Simulation summary

ScSb3Se2Te4 (space group R3m) was studied in vdW-DF-cx (remark: doubtful: it includes the strain energy of another functional's geometry), where its E_form equals -0.50 eV/atom.